First-principles data

[r2SCAN] amorphous 49.1SiO2–33.9SrO–17Y2O3 (mol%) (remark: a learned potential made the glass): formation energy = -3.328 eV/atom
[r2SCAN] amorphous 45.5La2O3–36.4Al2O3–18.2SiO2 (mol%) (remark: a learned potential made the glass): formation energy = -3.415 eV/atom
[r2SCAN] amorphous Si57Y29Al14 oxynitride with 38% N (remark: a learned potential made the glass): formation energy = -2.451 eV/atom
[r2SCAN] a-SiO1.263N0.491 (remark: a learned potential made the glass): formation energy = -2.282 eV/atom
[r2SCAN] amorphous 61.1SiO2–22.9Y2O3–11.1La2O3–4.9Sc2O3 (mol%) (remark: a learned potential made the glass): formation energy = -3.409 eV/atom
[r2SCAN+D3] amorphous Sb12Ge5Se56.4S26.6 (remark: a learned potential made the glass): formation energy = -0.0176 eV/atom
[r2SCAN] amorphous 77.3SiO2–22.7La2O3 (mol%) (remark: a learned potential made the glass): formation energy = -3.225 eV/atom
[r2SCAN+D3] amorphous As38Te34.1Se27.9 (remark: a learned potential made the glass): formation energy = 0.0533 eV/atom
[r2SCAN] amorphous 75.3SiO2–12.4Al2O3–12.4SrO (mol%) (remark: a learned potential made the glass): formation energy = -3.011 eV/atom
[r2SCAN+D3] amorphous Ga12Si6Te59S23 (remark: a learned potential made the glass): formation energy = -0.205 eV/atom
[r2SCAN+D3] amorphous Ge25As24Se37.7Te13.3 (remark: a learned potential made the glass): formation energy = -0.0495 eV/atom
[r2SCAN+D3] amorphous Ge18Si10As9Te51.7Se11.3 (remark: a learned potential made the glass): formation energy = 0.000977 eV/atom
[r2SCAN] amorphous Si43Y37Al20 oxide (remark: a learned potential made the glass): formation energy = -3.284 eV/atom
[r2SCAN+D3] a-As27Ge18S55 (remark: a learned potential made the glass): formation energy = -0.158 eV/atom
[r2SCAN+D3] a-Ge14As11Si10Se65 (remark: a learned potential made the glass): formation energy = -0.212 eV/atom
[r2SCAN] amorphous 59.5Al2O3–20.7Y2O3–19.8SiO2 (mol%) (remark: a learned potential made the glass): formation energy = -3.269 eV/atom
[r2SCAN] amorphous 65.8SiO2–24.8La2O3–9.4Al2O3 (mol%) (remark: a learned potential made the glass): formation energy = -3.276 eV/atom
[r2SCAN] amorphous 90SiO2-10TiO2 (mol%) (remark: a learned potential made the glass): formation energy = -2.937 eV/atom
[r2SCAN] amorphous 78.9SiO2–14.3La2O3–6.9TiO2 (mol%) (remark: a learned potential made the glass): formation energy = -3.129 eV/atom
[r2SCAN] amorphous Al50Sc30Si20 oxide (remark: a learned potential made the glass): formation energy = -3.245 eV/atom
[r2SCAN] a-Si0.78Y0.22O1.698N0.128 (remark: a learned potential made the glass): formation energy = -2.923 eV/atom
[r2SCAN+D3] a-As27Ge18Ga10Te45 (remark: a learned potential made the glass): formation energy = 0.00296 eV/atom
[r2SCAN+D3] a-As20Ge19Se40.9S20.1 (remark: a learned potential made the glass): formation energy = -0.141 eV/atom
[r2SCAN+D3] a-Ge33.5S66.5 (remark: a learned potential made the glass): formation energy = -0.271 eV/atom
[r2SCAN+D3] a-As34Si11.5Se54.5 (remark: a learned potential made the glass): formation energy = -0.145 eV/atom
[r2SCAN] amorphous 56.7Al2O3–33.3SiO2–10Sc2O3 (mol%) (remark: a learned potential made the glass): formation energy = -3.138 eV/atom
[r2SCAN+D3] a-Si17As11Sb10Te45.9S16.1 (remark: a learned potential made the glass): formation energy = -0.107 eV/atom
[r2SCAN+D3] amorphous Sb9Si8Te63.1Se19.9 (remark: a learned potential made the glass): formation energy = -0.0191 eV/atom
[r2SCAN] amorphous Mg54Si37Ti9 oxide (remark: a learned potential made the glass): formation energy = -2.954 eV/atom
[r2SCAN+D3] a-As33Ge27Se40 (remark: a learned potential made the glass): formation energy = -0.0557 eV/atom
[r2SCAN] amorphous 74.2SiO2–18.2Y2O3–7.5Ta2O5 (mol%) (remark: a learned potential made the glass): formation energy = -3.147 eV/atom
[r2SCAN+D3] a-Ge40Si11Se32.8Te16.2 (remark: a learned potential made the glass): formation energy = -0.0808 eV/atom